{"compound": "amorphous InGaZnO4 of low density (4.75 g/cm³)", "system": "O atom (bonded to 2 In, 1 Ga and 1 Zn at 1.86 to 2.56 Å), defect-free, quenched sample 3", "method": "HSE06 on r2SCAN geometries", "remark": "such values missed their lab check; a learned potential made the glass; the sign means little, as η is near 1", "C_Q(¹⁷O) [MHz]": -3.24}